Simulation summary

Task: estimate the RPBE ΔSCF on r2SCAN+rVV10 geometries result for a surface Mo atom (bonded to 10 Mo, and to 2 C of the adsorbate; 0.1 Å above the adsorbate-free surface's top heavy atom) beside intact adsorbed C2H4 on clean (110) surface of molybdenum (0.89 nm⁻² coverage) (remark: at best metastable, as a reacted form is lower).
Answer: Mo 3d5/2 binding energy (referenced to the Fermi level, calibrated to one measured line) 227.80 eV and Mo 3d5/2 CLS relative to the substrate component -0.09 eV